DFT results

When the NbOI2-type NbOBr2 monolayer (at +4% strain along the metal-oxygen chain axis with the other axis held, uniform polarization reversal at fixed lattice, s is the path length over all atoms) is calculated with r2SCAN+rVV10 (remark: not checked against measurements), the energy relative to the start at s = 0.11 Å is 18.4 meV per 8-atom cell, the energy relative to the start at s = 0.18 Å is 95.5 meV per 8-atom cell, the energy relative to the start at s = 0.27 Å is 178.30 meV per 8-atom cell, the energy relative to the start at s = 0.41 Å is 52.7 meV per 8-atom cell and the energy relative to the start at s = 0.51 Å is 25.5 meV per 8-atom cell.